Computed values

With r2SCAN meta-GGA, we obtain for EuNi$_{2}$B$_{2}$C (space group #139) a CIELAB lightness L* of 76, a redness (a*) of 1, a CIE b* of -3 and a chroma C* of 3. Calculations on Pd$_{2}$AgZn$_{9}$ (space group #123) with r2SCAN meta-GGA yield a CIELAB lightness L* of 87, a redness (a*) of 0.00, a CIE b* of 4 and a chroma C* of 4. Calculations on La$_{3}$Pd$_{4}$Au$_{2}$ (space group #12) with r2SCAN meta-GGA yield a CIELAB lightness L* of 73, a redness (a*) of -1, a CIE b* of -2 and a chroma C* of 3. Calculations on Ba2MnReO6 (space group Fm-3m) with r2SCAN+U yield a CIELAB lightness L* of 45, a redness (a*) of 1, a CIE b* of -8 and a chroma C* of 8. With r2SCAN meta-GGA, we obtain for Mg6PdGa (space group I4/mmm) a CIELAB lightness L* of 93, a redness (a*) of 0.00, a CIE b* of 0.00 and a chroma C* of 0.00. Calculations on Ba3In4Al2 (space group C2/m) with r2SCAN meta-GGA yield a CIELAB lightness L* of 65, a redness (a*) of -5, a CIE b* of -14 and a chroma C* of 15. Calculations on Ca$_{3}$MgIn$_{12}$ (space group #123) with r2SCAN meta-GGA yield a CIELAB lightness L* of 94, a redness (a*) of 0.00, a CIE b* of 1 and a chroma C* of 1. Calculations on Cr$_{5}$Si$_{3}$ (space group #140) with r2SCAN meta-GGA yield a CIELAB lightness L* of 78, a redness (a*) of 1, a CIE b* of 3 and a chroma C* of 3. Calculations on YAgZn$_{2}$ (space group #225) with r2SCAN meta-GGA yield a CIELAB lightness L* of 75, a redness (a*) of 10, a CIE b* of 10 and a chroma C* of 14. Calculations on La5Pt4Au (space group Immm) with r2SCAN meta-GGA yield a CIELAB lightness L* of 91, a redness (a*) of -15, a CIE b* of 62 and a chroma C* of 64. With r2SCAN+rVV10, we obtain for Mg$_{2}$InSb$_{2}$ (space group #164) a CIELAB lightness L* of 74, a redness (a*) of -3, a CIE b* of -7 and a chroma C* of 8. Calculations on Gd$_{2}$Zn$_{6}$Ge$_{3}$ (space group #189) with r2SCAN meta-GGA yield a CIELAB lightness L* of 82, a redness (a*) of -2, a CIE b* of -1 and a chroma C* of 2.